{"formula": "AgCd", "sg": "Pm-3m", "case": "+1.5% biaxial strain in the (001) plane", "xc": "r2SCAN meta-GGA", "lowest zone-center optical phonon frequency (negative if imaginary) [cm^-1]": 125.0}
{"formula": "Ta2NbAl5", "sg": "No. 139", "xc": "DFT (PBEsol)", "lowest zone-center optical phonon frequency (negative if imaginary) [cm^-1]": 115.7}
{"formula": "Al4InGaN2", "sg": "No. 187", "xc": "DFT (PBEsol)", "lowest zone-center optical phonon frequency (negative if imaginary) [cm^-1]": 31.49}
{"formula": "Sc2In2P3F3", "sg": "No. 5", "xc": "PET-MAD-S 1.6 (machine-learned potential)", "lowest zone-center optical phonon frequency (negative if imaginary) [cm^-1]": 64.12}